Calculated properties

palladium gold fluoride (PdAu₂F₆) in No. 2, conduction electrons by HSE06+SOC => thermopower S with 1e+18 carriers/cm³ at 600 K -717 uV/K, thermopower S with 1e+19 carriers/cm³ at 600 K -518 uV/K, thermopower S with 1e+20 carriers/cm³ at 600 K -321 uV/K, thermopower S with 1e+21 carriers/cm³ at 600 K -135 uV/K
ErMoO4F in P21/c by r2SCAN => phonon contribution to the Helmholtz free energy (T = 50 K) 67 meV atom⁻¹, phonon contribution to the Helmholtz free energy (T = 100 K) 65 meV atom⁻¹, phonon contribution to the Helmholtz free energy (T = 200 K) 54 meV atom⁻¹, phonon contribution to the Helmholtz free energy (T = 298 K) 36 meV atom⁻¹, phonon contribution to the Helmholtz free energy (T = 600 K) -57 meV atom⁻¹, phonon contribution to the Helmholtz free energy (T = 1000 K) -235 meV atom⁻¹
Cu2MnSiS4 in I-42m, at 600 K by r2SCAN => median mean free path of heat carriers 56 nm, median group velocity of heat-carrying phonons 2.7 km s⁻¹, median τph (heat carriers) 16 ps
BaBiO2F in P21/m by r2SCAN => static relative permittivity 11.3